Calculated properties

A surface Ru atom (bonded to 2 H and 9 Ru; level with the adsorbate-free surface's top heavy atom) beside reacted SiH2(NEt2)2 (turned into C8H23N2Si (with H from the slab, on Ru)) on 1 ML H(fcc)/Ru(0001) (adsorbate coverage of 0.63 per nm²) was studied in r2SCAN ΔSCF on r2SCAN+rVV10 geometries (remark: its lab check passed, but had no case like this; other products may be lower), where its core-level Ru 3d5/2 binding energy (from the Fermi level, calibrated to one measured line) equals 279.65 eV, its core-level Ru 3d5/2 binding-energy shift (relative to the substrate's own line) equals -0.34 eV, its initial-state part of the Ru 3d5/2 shift (relative to the substrate's own line) equals -0.26 eV and its final-state (screening) part of the Ru 3d5/2 shift (relative to the substrate's own line) equals -0.08 eV.